Within PBEsol on r²SCAN+rVV10 geometries, a (001) superlattice of perovskite CaTiO3 and CaZrO3 (1 and 1 cation planes in turn, stress-free, space group P21, pseudocubic axes a ≤ b) (remark: this method missed its lab check) is found to have an electronic dielectric constant along a of 5.16, a bb component of the electronic dielectric tensor of 5.21 and an ε∞ along c of 5.29.

Within GGA-PBEsol, Sr5Ti4O13:La,Sc (RP structure, 1 La_Sr and 1 Sc_Ti per 2 f.u.) (lowest arrangement found, stress-free, space group P1, the ideal Ruddlesden-Popper cell's axes a ≤ b) (remark: the same calculation in PBEsol on the r2SCAN+rVV10 structure missed its lab check) is found to have an electronic dielectric constant along a of 5.59, a bb component of the electronic dielectric tensor of 5.60 and an ε∞ along c of 5.45.

rutile TiO2 with 1 Dy for Ti and 1 Ta for Ti in 16 formula units (lowest arrangement found, stress-free, space group Cm, the ideal rutile cell's axes a ≤ b) was studied in PBEsol on r²SCAN+rVV10 geometries (remark: this method missed its lab check; the rutile cell can't hold a distortion that may lower it), where its electronic dielectric constant along a equals 6.98, its bb component of the electronic dielectric tensor equals 6.98 and its ε∞ along c equals 8.14.

a (111) superlattice of rock-salt SrO and BaO (3 and 1 cation planes in turn, stress-free, space group R-3m, pseudocubic axes a ≤ b ≤ c) was studied in LDA (remark: the same calculation in PBEsol on the r2SCAN+rVV10 structure missed its lab check), where its electronic dielectric constant along a equals 4.02, its bb component of the electronic dielectric tensor equals 4.02 and its ε∞ along c equals 4.02.

Within PBEsol on r²SCAN+rVV10 geometries, rock-salt ZnO with 4 Be for Zn in 16 formula units (one quasi-random cell, stress-free, space group P1, pseudocubic axes a ≤ b ≤ c) (remark: this method missed its lab check; the rock-salt cell is probably only metastable; the rock-salt cell is far from its ideal form; functionals give different forms of the rock-salt cell) is found to have an electronic dielectric constant along a of 4.64, a bb component of the electronic dielectric tensor of 4.65 and an ε∞ along c of 4.66.

Within LDA, 16-formula-unit rock-salt MgO supercell with 2 Sc_Mg and 1 V_Mg (lowest arrangement found, stress-free, space group Fmm2, pseudocubic axes a ≤ b ≤ c) (remark: the same calculation in PBEsol on the r2SCAN+rVV10 structure missed its lab check) is found to have an electronic dielectric constant along a of 3.39, a bb component of the electronic dielectric tensor of 3.39 and an ε∞ along c of 3.39.

Within PBEsol on r²SCAN+rVV10 geometries, SrTiO3 (perovskite, 8 f.u. cell, 4 Ba in place of Sr) (one quasi-random cell, (111) film clamped to the lattice of SrRuO3, space group Cc, pseudocubic axes a ≤ b ≤ c) (remark: this method missed its lab check; for one orientation of the dopants) is found to have an electronic dielectric constant along a of 6.23, a bb component of the electronic dielectric tensor of 6.23 and an ε∞ along c of 6.23.

Within LDA, rock-salt BaO with 2 Mg for Ba in 16 formula units (one quasi-random cell, stress-free, space group Cm, pseudocubic axes a ≤ b ≤ c) (remark: the same calculation in PBEsol on the r2SCAN+rVV10 structure missed its lab check) is found to have an electronic dielectric constant along a of 4.24, a bb component of the electronic dielectric tensor of 4.24 and an ε∞ along c of 4.26.

Within LDA, perovskite SrHfO3 with 1 W for Hf and 1 Sr vacancy in 8 formula units (lowest arrangement found, stress-free, space group P1, pseudocubic axes a ≤ b ≤ c) (remark: the same calculation in PBEsol on the r2SCAN+rVV10 structure missed its lab check) is found to have an electronic dielectric constant along a of 4.62, a bb component of the electronic dielectric tensor of 4.61 and an ε∞ along c of 4.67.

a (111) superlattice composed of the perovskites BaTiO3 and BaZrO3 (2 and 2 cation planes in turn, stress-free, space group R-3m, pseudocubic axes a ≤ b ≤ c) was studied in LDA (remark: the same calculation in PBEsol on the r2SCAN+rVV10 structure missed its lab check), where its electronic dielectric constant along a equals 5.69, its bb component of the electronic dielectric tensor equals 5.69 and its ε∞ along c equals 5.69.

Within GGA-PBEsol, 16-formula-unit rock-salt MgO supercell with 1 Zr_Mg and 1 V_Mg (lowest arrangement found, stress-free, space group I4/mmm, pseudocubic axes a ≤ b ≤ c) (remark: the same calculation in PBEsol on the r2SCAN+rVV10 structure missed its lab check) is found to have an electronic dielectric constant along a of 3.35, a bb component of the electronic dielectric tensor of 3.35 and an ε∞ along c of 3.34.

PbTiO3 crystallized in a perovskite lattice ((110) film at 0% biaxial strain, space group P1, pseudocubic axes a ≤ b) was studied in PBEsol on r²SCAN+rVV10 geometries (remark: this method missed its lab check), where its electronic dielectric constant along a equals 7.55, its bb component of the electronic dielectric tensor equals 6.96 and its ε∞ along c equals 7.31.

anatase TiO2 with 3 Ta for Ti and 1 Li for Ti in 16 formula units (lowest arrangement found, stress-free, space group Pmm2, the ideal anatase cell's axes a ≤ b) was studied in GGA-PBEsol (remark: the same calculation in PBEsol on the r2SCAN+rVV10 structure missed its lab check), where its electronic dielectric constant along a equals 6.34, its bb component of the electronic dielectric tensor equals 6.27 and its ε∞ along c equals 5.75.

RP-phase Sr4Ti3O10 co-doped with 2 La and 2 Na at the Sr site per 2 f.u. (lowest arrangement found, stress-free, space group Pc, the ideal Ruddlesden-Popper cell's axes a ≤ b) was studied in PBEsol on r²SCAN+rVV10 geometries (remark: this method missed its lab check; the Ruddlesden-Popper cell can't hold tilts that may lower it; its symmetry isn't settled), where its electronic dielectric constant along a equals 5.58, its bb component of the electronic dielectric tensor equals 5.58 and its ε∞ along c equals 5.01.

Within LDA, the 8-formula-unit SrTiO3 perovskite supercell with 4 Ca substituted for Sr and 4 Zr for Ti (one quasi-random cell, stress-free, space group P1, pseudocubic axes a ≤ b ≤ c) (remark: the same calculation in PBEsol on the r2SCAN+rVV10 structure missed its lab check) is found to have an electronic dielectric constant along a of 5.31, a bb component of the electronic dielectric tensor of 5.26 and an ε∞ along c of 5.26.

Within PBEsol on r²SCAN+rVV10 geometries, rutile TiO2 with 1 Dy for Ti and 1 F for O in 16 formula units (lowest arrangement found, stress-free, space group Cm, the ideal rutile cell's axes a ≤ b) (remark: this method missed its lab check; the rutile cell can't hold a distortion that may lower it) is found to have an electronic dielectric constant along a of 6.71, a bb component of the electronic dielectric tensor of 6.69 and an ε∞ along c of 7.94.

a (111) superlattice composed of the perovskites CaTiO3 and CaHfO3 (3 and 1 cation planes in turn, stress-free, space group P21/c, pseudocubic axes a ≤ b ≤ c) was studied in PBEsol on r²SCAN+rVV10 geometries (remark: this method missed its lab check), where its electronic dielectric constant along a equals 5.73, its bb component of the electronic dielectric tensor equals 5.74 and its ε∞ along c equals 5.74.

Within LDA, rutile TiO2 with 1 In for Ti and 1 Sb for Ti in 16 formula units (lowest arrangement found, stress-free, space group Fmm2, the ideal rutile cell's axes a ≤ b) (remark: the same calculation in PBEsol on the r2SCAN+rVV10 structure missed its lab check; the rutile cell can't hold a distortion that may lower it) is found to have an electronic dielectric constant along a of 6.88, a bb component of the electronic dielectric tensor of 6.88 and an ε∞ along c of 8.06.

Sr5Ti4O13:La,Sc (RP structure, 2 La_Sr and 2 Sc_Ti per 2 f.u.) (lowest arrangement found, stress-free, space group P-1, the ideal Ruddlesden-Popper cell's axes a ≤ b) was studied in LDA (remark: the same calculation in PBEsol on the r2SCAN+rVV10 structure missed its lab check), where its electronic dielectric constant along a equals 5.48, its bb component of the electronic dielectric tensor equals 5.49 and its ε∞ along c equals 5.36.

Within GGA-PBEsol, an anatase cell of 16 TiO2 units in which vanadium replaces 1 of the titanium atoms and nitrogen replaces 1 of the oxygen atoms (lowest arrangement found, stress-free, space group Pm, the ideal anatase cell's axes a ≤ b) (remark: the same calculation in PBEsol on the r2SCAN+rVV10 structure missed its lab check) is found to have an electronic dielectric constant along a of 7.02, a bb component of the electronic dielectric tensor of 6.92 and an ε∞ along c of 6.45.

Within GGA-PBEsol, LaLuO3 crystallized in a perovskite lattice ((111) film at 0% biaxial strain, space group Pnma, pseudocubic axes a ≤ b ≤ c) (remark: the same calculation in PBEsol on the r2SCAN+rVV10 structure missed its lab check) is found to have an electronic dielectric constant along a of 4.72, a bb component of the electronic dielectric tensor of 4.72 and an ε∞ along c of 4.51.

Ruddlesden-Popper Sr5Ti4O13 with 1 Ti replaced by Sn per 2 formula units (stress-free, space group C2, the ideal Ruddlesden-Popper cell's axes a ≤ b) was studied in PBEsol on r²SCAN+rVV10 geometries (remark: this method missed its lab check), where its electronic dielectric constant along a equals 5.56, its bb component of the electronic dielectric tensor equals 5.56 and its ε∞ along c equals 5.39.

Within LDA, Ruddlesden-Popper Sr4Ti3O10 with 2 Ti replaced by Zr per 2 formula units (lowest arrangement found, stress-free, space group P21/c, the ideal Ruddlesden-Popper cell's axes a ≤ b) (remark: the same calculation in PBEsol on the r2SCAN+rVV10 structure missed its lab check; the Ruddlesden-Popper cell can't hold tilts that may lower it) is found to have an electronic dielectric constant along a of 5.23, a bb component of the electronic dielectric tensor of 5.23 and an ε∞ along c of 5.12.

Within LDA, the 8-formula-unit perovskite SrZrO3 cell containing 1 Sc and 1 Nb in place of Zr atoms (lowest arrangement found, stress-free, space group P-1, pseudocubic axes a ≤ b ≤ c) (remark: the same calculation in PBEsol on the r2SCAN+rVV10 structure missed its lab check) is found to have an electronic dielectric constant along a of 4.73, a bb component of the electronic dielectric tensor of 4.76 and an ε∞ along c of 4.78.

rutile TiO2 codoped with 4 Zn_Ti and 8 Sb_Ti per 12 f.u. (lowest arrangement found, stress-free, space group P42/mnm, the ideal rutile cell's axes a ≤ b) was studied in PBEsol on r²SCAN+rVV10 geometries (remark: this method missed its lab check), where its electronic dielectric constant along a equals 4.62, its bb component of the electronic dielectric tensor equals 4.62 and its ε∞ along c equals 4.94.

Within LDA, the 8-formula-unit perovskite BaTiO3 cell containing 1 Bi and 1 Na in place of Ba atoms (lowest arrangement found, stress-free, space group P4mm, pseudocubic axes a ≤ b ≤ c) (remark: the same calculation in PBEsol on the r2SCAN+rVV10 structure missed its lab check; functionals give different space groups) is found to have an electronic dielectric constant along a of 6.43, a bb component of the electronic dielectric tensor of 6.43 and an ε∞ along c of 5.82.